Computed values

With SevenNet-0 (machine-learned potential), we obtain for fluorite-type SiO2 an energy per atom referenced to the C2 structure of 1185 meV atom⁻¹.
With PET-OMat-S (machine-learned potential), we obtain for 3C-SiC [F-43m] an energy per atom referenced to the C2 structure of -714.1 meV atom⁻¹.
Calculations on HfTi [Pm-3m] with PW91 (remark: doubtful: it includes the strain energy of another functional's geometry) yield an energy per atom referenced to the C2 structure of 116.5 meV atom⁻¹.